NbW2Al intermetallic (P4/mmm), P4/mmm ordered phase, 67% dissimilar pairs
functional: HSE06
remark: doubtful: it includes the strain energy of another functional's geometry
energy difference ΔE with respect to the I4/mmm ordered configuration: -90.46 meV per atom

Ca4BiTe2Br (Cccm)
functional: vdW-DF-cx
remark: doubtful: it includes the strain energy of another functional's geometry
energy difference ΔE with respect to the I4/mmm ordered configuration: 17.14 meV per atom

Mg4Pd3Cu intermetallic (Cmcm)
functional: optPBE-vdW
remark: doubtful: it includes the strain energy of another functional's geometry
energy difference ΔE with respect to the I4/mmm ordered configuration: -0.012 meV per atom

In4SiS3 (Pmmm)
functional: r²SCAN
remark: doubtful
energy difference ΔE with respect to the I4/mmm ordered configuration: 8.096 meV per atom

V6WPd intermetallic (Pmmm)
functional: MACE-MPA-0 (machine-learned potential)
energy difference ΔE with respect to the I4/mmm ordered configuration: -7.246 meV per atom

Au2Cu intermetallic (Fmmm), I4mm atomic arrangement
functional: optB88-vdW
remark: doubtful: it includes the strain energy of another functional's geometry
energy difference ΔE with respect to the I4/mmm ordered configuration: -0.219 meV per atom

Ti2Ag (Cmcm)
functional: r²SCAN
remark: doubtful: it includes the strain energy of another functional's geometry
energy difference ΔE with respect to the I4/mmm ordered configuration: 148.4 meV per atom

Zr4PtIn2Ga intermetallic (I4mm)
functional: GAM
remark: doubtful: it includes the strain energy of another functional's geometry
energy difference ΔE with respect to the I4/mmm ordered configuration: 7.375 meV per atom

yttrium bismuth telluride Y4BiTe3 (Pmmm)
functional: PET-MAD-S 1.6 (machine-learned potential)
energy difference ΔE with respect to the I4/mmm ordered configuration: -0.072 meV per atom

lithium uranium oxide Li3UO4 (Cmmm)
functional: r²SCAN
remark: doubtful: it includes the strain energy of another functional's geometry
energy difference ΔE with respect to the I4/mmm ordered configuration: 70.78 meV per atom

Ti2TaMo5 intermetallic (P4/mmm)
functional: OFR2
remark: doubtful: it includes the strain energy of another functional's geometry
energy difference ΔE with respect to the I4/mmm ordered configuration: -1.647 meV per atom

Ti6CuRhPt4 intermetallic (Cmmm)
functional: HSE06
remark: doubtful: it includes the strain energy of another functional's geometry
energy difference ΔE with respect to the I4/mmm ordered configuration: -8.562 meV per atom

Mg2Sc2Pd3Pt9 intermetallic (Fmm2)
functional: r2SCAN+SOC
remark: doubtful: it includes the strain energy of another functional's geometry
energy difference ΔE with respect to the I4/mmm ordered configuration: -0.960 meV per atom

Rh2ZnPdBi8 (Cmmm)
functional: BEEF-vdW
remark: doubtful: it includes the strain energy of another functional's geometry
energy difference ΔE with respect to the I4/mmm ordered configuration: 2.929 meV per atom

cadmium tin sulfide CdSn2S3 (Cmmm)
functional: HSE06
remark: doubtful: it includes the strain energy of another functional's geometry
energy difference ΔE with respect to the I4/mmm ordered configuration: 19.76 meV per atom

Ba4Rh2AgAuN2 (P4/mmm), P4/mmm order with 0% unlike pairs
functional: TM
remark: doubtful: it includes the strain energy of another functional's geometry
energy difference ΔE with respect to the I4/mmm ordered configuration: -1.071 meV per atom